Computed values

α-In2Se3-type monolayer In2SSe2 (Se-In-S-In-Se, bottom to top), in a form that is polar, but stacked as AbBaC, on its own relaxed lattice / r²SCAN+rVV10 (remark: not checked against measurements) / ΔE relative to the polar phase 8.05 meV per 5-atom cell
an α-In2Se3-type monolayer of Ga2SeTe2 (Se-Ga-Te-Ga-Te from the bottom), the polar form is the one with its fourfold metal below, in a form with one fourfold metal, as in the polar form, but sheared, on its own relaxed lattice / r²SCAN (remark: not checked against measurements; rough, as the gap is nearly or fully closed; the gap closes away from the polar form, so it's sensitive to the k-mesh; the polar form is unstable) / ΔE relative to the polar phase -12.92 meV per 5-atom cell
In2O3 monolayer (α-In2Se3 prototype), in a form that is polar, but stacked as AbBaC, on the polar form's lattice / LDA (remark: not checked against measurements) / ΔE relative to the polar phase -0.83 meV per 5-atom cell